crystal  space group  theory  result
Cs6Au2Br3Cl  C2/m, no. 12  r²SCAN+rVV10  EFG Vzz (Au) 0.31 ×10²¹ V/m²; quadrupole asymmetry parameter for gold 0.22; absolute value of the nuclear quadrupole coupling constant of gold 4.14 MHz; highest ν_NQR(Au) 2.09 MHz
Ni6PtSb  P-6m2  r2SCAN  EFG Vzz (Pt) -1.20 ×10²¹ V/m²; quadrupole asymmetry parameter for platinum 0.00
Fr4HgSb2  R-3m, no. 166  r²SCAN+rVV10  EFG Vzz (Hg) -66.0 ×10²¹ V/m²; quadrupole asymmetry parameter for mercury 0.00; absolute value of the nuclear quadrupole coupling constant of mercury 618 MHz; highest ν_NQR(Hg) 309 MHz
LaIrAuAl5  Imm2, no. 44  r2SCAN  EFG Vzz (Au) -3.92 ×10²¹ V/m²; quadrupole asymmetry parameter for gold 0.27
C18H24Au2Cl2N8P2  P-1, no. 2  r²SCAN+rVV10  EFG Vzz (Au) -59.5 ×10²¹ V/m²; quadrupole asymmetry parameter for gold 0.08; absolute value of the nuclear quadrupole coupling constant of gold 787 MHz; highest ν_NQR(Au) 394 MHz
V3NiIr2Ga2Al  Amm2, no. 38  r2SCAN  EFG Vzz (Ir) -1.92 ×10²¹ V/m²; quadrupole asymmetry parameter for iridium 0.63
Ti5Nb2Au  I4/mmm, no. 139  r2SCAN  EFG Vzz (Au) 0.20 ×10²¹ V/m²; quadrupole asymmetry parameter for gold 0.00
MgHfAu2  P4/mmm  r2SCAN  EFG Vzz (Hf) 5.56 ×10²¹ V/m²
Ba2IrPt3Sn4  P-4m2, no. 115  r2SCAN  EFG Vzz (Ir) 1.93 ×10²¹ V/m²; quadrupole asymmetry parameter for iridium 0.00
FePtAu2  P4mm, no. 99  r2SCAN  EFG Vzz (Pt) 10.1 ×10²¹ V/m²; quadrupole asymmetry parameter for platinum 0.00
Bi8AuAsCl9  P2_1/c, no. 14  r²SCAN+rVV10  EFG Vzz (Au) -25.0 ×10²¹ V/m²; quadrupole asymmetry parameter for gold 0.03; absolute value of the nuclear quadrupole coupling constant of gold 331 MHz; highest ν_NQR(Au) 165 MHz
Rb2AgAuCl6  I4/mmm  r²SCAN+rVV10  EFG Vzz (Au) -5.80 ×10²¹ V/m²; quadrupole asymmetry parameter for gold 0.00; absolute value of the nuclear quadrupole coupling constant of gold 76.7 MHz; highest ν_NQR(Au) 38.3 MHz